According to OFR2, MoRu4Co3 (Cmm2, #35) (3 GPa) has a mean density of states in a window of roughly ±0.2 eV centred on EF of 1.010 states/eV per atom, a DOS spin polarization near EF of -2.48 % and a maximum local spin moment of 0.904 μB. At the HSE level, Rb2Na2Pb4SbAs3 (Cm) (+1% biaxial strain in the (001) plane) shows an average electron effective mass of 0.24 mₑ. According to r²SCAN, CaZnSi (P-6m2, #187) has an elastic modulus C13 of 23.79 GPa, an elastic modulus C33 of 85.28 GPa, an elastic modulus C44 of 31.82 GPa, a VRH Poisson's ratio of 0.212, a longitudinal sound velocity vl (polycrystalline) of 5.821 km s⁻¹ and a transverse elastic wave velocity in the polycrystal of 3.520 km s⁻¹. According to r²SCAN, TiNb2Pt4Al (R-3m, #166) has a D_calc of 13.48 g/cm³, an average nearest-neighbor distance ⟨dNN⟩ of 2.584 Å, an a of 4.487 Å, a length of lattice vector c of 22.07 Å and an average Pt-site bond length (8 nearest neighbors) of 2.778 Å. According to HSE06+D3(BJ), Hf3TaS2Te5Se (Pm) (+3% biaxial strain in the (010) plane) has a mean atomic volume of 26.3 Å^3/atom. At the HSE level, La4Pd3Rh (P-1, #2) (P1 chemical order, 50% hetero-pairs) shows a mean density of states in a window of roughly ±0.4 eV centred on EF of 0.600 states/eV per atom. According to PET-OMat-S (machine-learned potential), Ag2Ga2SSe3 (P1) (P1 order with 58% unlike pairs) has a bulk elastic modulus of 47 GPa. At the PET-OMAD-S (machine-learned potential) level, GeSi8C (R3m, #160) shows a lowest zone-center optical phonon frequency (negative if imaginary) of 61.66 cm-1.